First-principles data

| crystal | space group | theory | result | experimental value |
|---|---|---|---|---|
| Cs7Au4At | Cm, no. 8 | r2SCAN meta-GGA | mean Bader charge (Cs) 0.70 e; mean Bader charge (Au) -1.01 e; mean Bader charge (At) -0.84 e | - |
| Sn3(AsO4)F3 | R3, no. 146 | r2SCAN meta-GGA | distance to the next valence band 0.00 eV | - |
| MnZr4(PO4)6 | R-3, no. 148 | r²SCAN+U | shear modulus 45.8 GPa; Young's modulus 119 GPa; Poisson ratio 0.30; density 3.30 g/cm³; hydrostatic bulk modulus 95.9 GPa; universal anisotropy index 0.29 | - |
| B1 BaSe | - | r²SCAN+rVV10 | bulk modulus 41 GPa | bulk modulus = 41.5 GPa |